Formula & Symmetry & Case & Functional & Result \\
\hline
Co$_2$VO$_4$ & Pmn2$_1$, #31 & - & r²SCAN+U & bulk elastic modulus 171 GPa \\
Ti6VMn6Fe2Ga2Si & C2/m & double counting: fixed, bands: pbesol, kelvin: 600 & PBEsol+DMFT at 600 K with a fixed double counting, paramagnetic & PM-state E$_{gap}$ (DMFT) 0.0 eV; DMFT mass renormalization 1.80; Sommerfeld parameter γ per f.u. in dynamical mean-field theory (DMFT) 97.8 mJ/(mol K²); maximum persistent local magnetic moment along one axis in the paramagnetic state (DMFT) 0.91 μB; maximum DMFT instantaneous local moment √⟨m_z²⟩ 2.25 μB \\
Na$_2$Se$_2$O$_7$ & P-1, #2 & (0 1 1) slab & r2SCAN & surface energy per unit area 0.24 J/m^2 \\
Ir$_2$Si$_3$ & C2/c, #15 & - & r2SCAN & mean atomic volume 14.6 Å3/atom \\
SrCoSb$_2$S$_5$ & P2$_1$, #4 & - & r2SCAN & mean atomic volume 25.3 Å3/atom \\
Fe3Sb7O14Br2 & R3 & - & r²SCAN+U+rVV10 & modulus of elasticity in shear 12 GPa; tensile modulus 33 GPa \\
Na$_4$HgS$_3$ & Amm2, #38 & - & HSEsol & heat of formation -0.92 eV per atom \\
Al$_4$TiO$_8$ & R-3m, #166 & (10-11) slab & r2SCAN & IP 6.43 eV \\